AuPS2 (Cm, No. 8), under uniaxial strain of +2.4% in the [001] direction by r²SCAN+D3(BJ) (remark: without LO-TO splitting) → highest zone-center phonon 676 cm-1
Cs4AuIBrCl (P2/m, No. 10) by DFT (r2SCAN) → mean electronic relative permittivity 2.725, long-wavelength refractive index (mean over directions) 1.651